Simulation summary

decomposition of adsorbed BH2OC(CF3)(CHC(CF3)(O)) to adsorbed hfac and BH2 on Rh(100), hfac: hexafluoroacetylacetonate / optB88-vdW//rev-vdW-DF2 (remark: the same calculation in rev-vdW-DF2 missed its lab check) / energy of the transition state relative to the gas-phase reactant -1.87 eV
the reaction N2H4* → NH2NH* + H* on Mo(321) precovered with 9.0 CO per nm², 1.11 nm² cell / rev-vdW-DF2 (remark: this method missed its lab check on clean surfaces' barriers; the layer has a lower arrangement that the search missed; counts from the reactant's rearranged layer; the search may have missed a lower arrangement of the layer; any barrier to entering the layer is left out) / energy of the transition state relative to the gas-phase reactant -1.15 eV
adsorbed Ru(chd)(CO)3 → adsorbed Ru(cyclo[CH2CHCHCHCHCH])(CO)3 + adsorbed H on Ru(10-15) pre-covered by NH at 5.9 nm⁻², 1.69 nm² cell, chd: 1,3-cyclohexadiene / rev-vdW-DF2 (remark: this method missed its lab check on clean surfaces' barriers; the layer rearranges into a higher form than its reference, and a lower one may exist; the search may have missed a lower arrangement of the layer; DFT didn't follow the whole path) / energy of the transition state relative to the gas-phase reactant -1.37 eV